Calculated properties

## (1 0 1)-oriented VO surface in Pmmn, VO-terminated, with VO beneath, from the bulk band edges
HSE06 results
ionization energy: 2.59 eV

## (1 0 2)-oriented BiInS3 surface in Pnma, S-terminated, with Bi beneath, from the bulk band edges
r2SCAN+rVV10 results
ionization energy: 6.17 eV

## (1 1 0)-oriented PbSn3Te4 surface in Cmmm, terminated by half a plane of PbSn, with 2 Te beneath, from the bulk band edges
r2SCAN+rVV10 results
ionization energy: 3.56 eV

## (0 1 1)-oriented SrRh2O4 surface in Pmmn, terminated by half a plane of O, with Sr beneath, from the bulk band edges
r2SCAN results
ionization energy: 4.55 eV

## MgHg4Te5 in I-4m2, (1110) surface, ending in MgHg4Te5 over MgHg4Te5, from the bulk band edges
HSE06 results
ionization energy: 5.40 eV

## Hf(SeO3)2 in P21/c, (10-2) surface, ending in O over O and O, from the bulk band edges
HSE06 results
ionization energy: 8.98 eV

## (1 3 0)-oriented BaLaAgS3 surface in Cmcm, Ag-terminated, with BaS beneath, from the bulk band edges
r2SCAN+rVV10 results
ionization energy: 4.59 eV

## (01-12)-oriented Co2GeO4 surface in R-3m, Co2O4-terminated, with Ge beneath, from the bulk band edges
r2SCAN+U results
ionization energy: 5.98 eV

## KLi2BO3 in Pnma, (011) surface, ending in K over Li and O, from the bulk band edges
HSE06 results
ionization energy: 3.63 eV

## (10-10)-oriented Sr5(PO4)3F surface in P63/m, Sr-terminated, with O beneath, from the bulk band edges
HSE06 results
ionization energy: 6.87 eV

## Bi3AuO6 in P2/m, (10-1) surface, ending in half a plane of Bi over 2 O, from the bulk band edges
r2SCAN results
ionization energy: 5.33 eV

## (1 1 0)-oriented MgGa2V3O8 surface in C2/m, Ga-terminated, with 3 O beneath, from the bulk band edges
r2SCAN results
ionization energy: 4.64 eV

## (0 1 0)-oriented BaH2TeO2F4 surface in Pmn21, terminated by 2 O, with 2 H beneath, from the bulk band edges
HSE06 results
ionization energy: 7.79 eV

## (10-11)-oriented SrIr2O6 surface in P-31m, terminated by 2 O, with Ir beneath, from the bulk band edges
HSE06 results
ionization energy: 6.26 eV

## (1 0 0)-oriented La3Si6N11 surface in P4bm, N-terminated, with Si beneath, from the bulk band edges
r2SCAN results
ionization energy: 4.83 eV

## (1 1 1)-oriented half-Heusler ScNiSb surface, Sb-terminated, with Ni beneath, from the bulk band edges
HSE06 results
ionization energy: 4.93 eV

## (0 1 0)-oriented Ag2GeS3 surface in Cc, Ag-terminated, with S beneath, from the bulk band edges
r2SCAN results
ionization energy: 5.71 eV

## (14-50)-oriented KAsF6 surface in R-3, F-terminated, with F, F and KAs beneath, from the bulk band edges
HSE06 results
ionization energy: 11.46 eV

## (10-12)-oriented magnetoplumbite-type CaAl12O19 surface, terminated by half a plane of Al, with AlO beneath, from the bulk band edges
r2SCAN results
ionization energy: 6.48 eV

## (0 1 1)-oriented Ba3TaAs3O surface in Pnma, BaAs-terminated, with BaAs and TaO beneath, from the bulk band edges
r2SCAN+rVV10 results
ionization energy: 3.62 eV

## (1 0 1)-oriented CuGaTeS surface in I212121, Cu-terminated, with S beneath, from the bulk band edges
r2SCAN results
ionization energy: 4.97 eV

## cubic GeTe in Fm-3m, (111) surface, ending in half a plane of Ge over Te, from the bulk band edges
HSE06 results
ionization energy: 4.47 eV

## (0 1 3)-oriented Cu2ZrF8 surface in I222, F-terminated, with F and F beneath, from the bulk band edges
HSE06 results
ionization energy: 10.75 eV

## keatite (SiO2) in P43212, (100) surface, ending in O over Si and O, from the bulk band edges
r2SCAN results
ionization energy: 8.74 eV
observed: SiO2 (amorphous): ionisation energy = 9.4 eV